First-principles data

[PBE0-D3(BJ)//ωB97X-D3(BJ)] gas-phase dissociation MoO2(OEt) → MoO(OEt) + O (remark: not checked against measurements): bond strength (BDE, 0 K) = 6.14 eV
[B2GP-PLYP-D3(BJ)//ωB97X-D3(BJ)] gas-phase dissociation MoMeCl4 → MoMeCl3 + Cl (remark: not checked against measurements): bond strength (BDE, 0 K) = 2.24 eV
[B2GP-PLYP-D3(BJ)//ωB97X-D3(BJ)] reaction WFCl4(g) → WFCl3(g) + Cl(g) (remark: not checked against measurements): bond strength (BDE, 0 K) = 3.15 eV
[CCSD(T)//ωB97X-D3(BJ)] gas-phase dissociation WO(OMe)2 → WO(OMe) + OCH3 (remark: not checked against measurements): bond strength (BDE, 0 K) = 4.98 eV
[r²SCAN-D4//ωB97X-D3(BJ)] reaction CoH2Cl(g) → CoHCl(g) + H(g) (remark: not checked against measurements; a ground state's spin is unsure; a species has a lower, rearranged form): bond strength (BDE, 0 K) = 1.15 eV
[B2GP-PLYP-D3(BJ)//ωB97X-D3(BJ)] gas-phase dissociation YEtCl2 → YCl2 + C2H5 (remark: not checked against measurements): bond strength (BDE, 0 K) = 2.71 eV
[r²SCAN-D4//ωB97X-D3(BJ)] gas-phase dissociation ZnMe(NiPr2) → Zn(NiPr2) + CH3 (remark: not checked against measurements): bond strength (BDE, 0 K) = 3.05 eV
[B2GP-PLYP-D3(BJ)//ωB97X-D3(BJ)] the gas-phase dissociation AlMe(OH2) → AlMe + H2O (remark: not checked against measurements): bond strength (BDE, 0 K) = 0.26 eV
[PBE0-D3(BJ)//ωB97X-D3(BJ)] gas-phase dissociation FeCp(SiH3)(CO)2 → Fe(SiH3)(CO)2 + Cp (remark: not checked against measurements; the double hybrid and the other functionals disagree; a ground state's spin is unsure): bond strength (BDE, 0 K) = 4.11 eV
[r²SCAN-D4//ωB97X-D3(BJ)] gas-phase dissociation Sb(OEt) → Sb + OEt (remark: not checked against measurements; a structure keeps a stray imaginary mode): bond strength (BDE, 0 K) = 2.38 eV
[B2GP-PLYP-D3(BJ)//ωB97X-D3(BJ)] gas-phase dissociation Te(vinyl)Cl → TeCl + C2H3 (remark: not checked against measurements): bond strength (BDE, 0 K) = 2.62 eV
[PBE0-D3(BJ)//ωB97X-D3(BJ)] the gas-phase dissociation AsBr → As + Br (remark: not checked against measurements): bond strength (BDE, 0 K) = 2.74 eV